Calculated properties

Formula & Space group & Theory & Result \\
\hline
Cs2MoBr5I & I4mm, No. 107 & PBEsol+DMFT & largest long-lived d-shell local moment in the paramagnetic state 1.914 μB; maximum short-time (τ = 0) d-shell moment 2.361 μB; quasiparticle mass enhancement factor m*/mb 3.129 \\
Au2CuSn & Fm-3m, No. 225 & PBEsol+D3 & DOS within ~0.2 eV of EF 0.268 states/eV per atom; average Fermi velocity 9.136 10⁵ m/s \\
Sc4Ag2TlAl & R-3m, No. 166 & PET-OMat-S (machine-learned potential) & Hill shear modulus 31.49 GPa; Hill Young's modulus EH 82.76 GPa; C11 132.1 GPa; C12 51.42 GPa; C13 41.34 GPa; C33 135.6 GPa \\
CuZrP2 & P4/nmm & MN12-SX & computed E_gap 0.00 eV \\